| Compound | Symmetry | Method | Result |
|---|---|---|---|
| Sr2NbSbO7 | Cm | r2SCAN meta-GGA | ρ 5.407 g cm⁻³; average nearest-neighbor distance ⟨dNN⟩ 2.040 Å; lattice parameter a 27.32 Å; cell length b 3.970 Å; length of lattice vector c 5.684 Å; angle β between the conventional lattice vectors a and c 90.03 deg |
| ordered Ba1.5Sr1.5Mg | C2/m | r2SCAN meta-GGA | lattice parameter a 8.529 Å; cell length b 22.17 Å; length of lattice vector c 6.023 Å; ρ 2.979 g cm⁻³; average nearest-neighbor distance ⟨dNN⟩ 3.820 Å; mean Sr–neighbor distance (4 nearest neighbors) 3.870 Å |